DFT results

At the DFT (LDA) level, NiAs-type TiTe (P63/mmc) shows a formation energy of -0.7 eV/atom.
Measurements on ZnSnP2 (I-42d) find a formation enthalpy of -86.6 kJ/mol. According to PET-OMat-S (machine-learned potential), ZnSnP2 (Aem2) has a formation energy of -0.2 eV/atom.
At the DFT-r2SCAN level, orthorhombic ZnAgSc$_2$ (Cmcm) shows a formation energy of -0.3 eV/atom.
According to PET-MAD-S 1.6 (machine-learned potential), monoclinic Na2ScAsSe2S2 (P2/m, no. 10) has a formation energy of -1.2 eV/atom.
At the LAK level, hexagonal AlZn$_2$Pd (P6$_3$/mmc) (remark: doubtful: it includes the strain energy of another functional's geometry) shows a formation energy of -0.3 eV/atom.
According to SevenNet-0 (machine-learned potential), trigonal Hf$_2$NaCl$_6$ (P$\bar{3}$1m) has a formation energy of -1.6 eV/atom.
According to PET-OMat-S (machine-learned potential), cubic ZnCa$_2$Si (Fm$\bar{3}$m) has a formation energy of -0.3 eV/atom.
According to DFT-r2SCAN, ZrWCrC (P-6m2) has a formation energy of 0.1 eV/atom.
According to DFT-r2SCAN, rhombohedral Co$_6$Nb$_4$Ta$_3$ (R$\bar{3}$m) has a formation energy of -0.1 eV/atom.
At the DFT-HSE06 level, tetragonal Ag$_2$MgGeSe$_4$ (I$\bar{4}$2m) shows a formation energy of -0.6 eV/atom.
According to DFT-HSE06, rhombohedral RhTeBr (R3m) (remark: doubtful: it includes the strain energy of another functional's geometry) has a formation energy of -0.7 eV/atom.
At the r2SCAN+D3(BJ) level, monoclinic C$_7$H$_5$BrS$_2$ (P2$_1$) shows a formation energy of 0.0 eV/atom.
According to DFT-PBEsol, tetragonal Ni$_6$TaAs (P4/mmm) has a formation energy of -0.3 eV/atom.
At the SOGGA level, monoclinic CdLi$_2$GeSe$_3$Te (Cm) shows a formation energy of -0.6 eV/atom.
At the DFT-r2SCAN level, ReNiSn (P-42m) shows a formation energy of 0.5 eV/atom.
According to DFT-r2SCAN, SrMg2Sb2O8 (R-3) has a formation energy of -2.2 eV/atom.
At the DFT-PBEsol level, cubic Mo$_2$Bi$_2$O$_7$ (Fd$\bar{3}$m) shows a formation energy of -1.6 eV/atom.
At the N12 level, tetragonal Pt$_3$Zr$_2$Ca (P4/mmm) shows a formation energy of -0.9 eV/atom.
At the DFT (LDA) level, triclinic C$_{10}$H$_{15}$N$_3$S$_8$ (P1) (remark: doubtful: it includes the strain energy of another functional's geometry) shows a formation energy of -0.1 eV/atom.
At the PET-MAD-S 1.6 (machine-learned potential) level, trigonal Sn$_3$NbSe$_7$Te (P3m1) (remark: doubtful: it includes the strain energy of another functional's geometry) shows a formation energy of -0.3 eV/atom.
At the DFT-HSE06 level, monoclinic In$_2$ZnCa$_2$ (C2/m) shows a formation energy of -0.4 eV/atom.
At the DFT-PBEsol level, Mn3Ag5 (P2/m) shows a formation energy of 0.3 eV/atom.
According to DFT (LDA), monoclinic InTa$_2$Se$_2$S$_2$ (Cc) (Cc order with 71% unlike pairs) (remark: doubtful: it includes the strain energy of another functional's geometry) has a formation energy of -1.0 eV/atom.
At the DFT (LDA) level, orthorhombic CaBa$_3$O$_4$ (Cmmm) (remark: doubtful: it includes the strain energy of another functional's geometry) shows a formation energy of -2.9 eV/atom.
According to DFT-r2SCAN, monoclinic Al$_4$GaInN$_2$As$_4$ (C2/m) has a formation energy of -0.2 eV/atom.
According to PET-OMat-S (machine-learned potential), hexagonal InCr$_2$C (P6$_3$/mmc) has a formation energy of 0.0 eV/atom.
At the DFT-r2SCAN level, Mg2Hg5S5Se2 (Cm) shows a formation energy of -0.6 eV/atom.
At the DFT-PBEsol level, orthorhombic Pb$_3$Si$_2$C$_3$ (Fmm2) shows a formation energy of 0.8 eV/atom.
According to DFT-HSE06, monoclinic YCd$_2$SrTe$_4$ (P2/m) has a formation energy of -1.0 eV/atom.
At the DFT-r2SCAN level, monoclinic Ta$_4$GaIn$_3$O$_{16}$ (C2) shows a formation energy of -2.7 eV/atom.
According to DFT (LDA), orthorhombic Sn$_2$SrSe$_3$ (Immm) (remark: doubtful: it includes the strain energy of another functional's geometry) has a formation energy of -1.0 eV/atom.
According to MACE-MPA-0 (machine-learned potential), rhombohedral IrY$_6$S$_{12}$ (R$\bar{3}$) has a formation energy of -1.5 eV/atom.